Simulation summary

With r2SCAN meta-GGA, we obtain for InNi8Y3 in No. 160 a R(450 nm) of 50 %, a R(550 nm) of 56 %, a R(633 nm) of 59 % and a R(650 nm) of 59 %.